compound  symmetry  case  functional  remark  result
Ga$_4$Sb$_3$Bi  Amm2  -  PET-OMAD-S (machine-learned potential)  -  volume 29.3 Å^3/atom
carbon  -  nanosheet  PET-OMAD-S (machine-learned potential)  without LO-TO splitting  highest phonon wavenumber at q = 0 (without LO–TO splitting) 1575 1/cm
RuZrSr$_2$O$_6$  I4/m  -  DFT-PBEsol  -  DOS within ~0.2 eV of E$_F$ 0.271 states/eV per atom; spin polarization P close to the Fermi level -92.96 %; maximum spin magnetic moment on a single atom 1.345 μ_B
CoTi  Pm-3m  -  DFT-r2SCAN  -  volume 13.3 Å^3/atom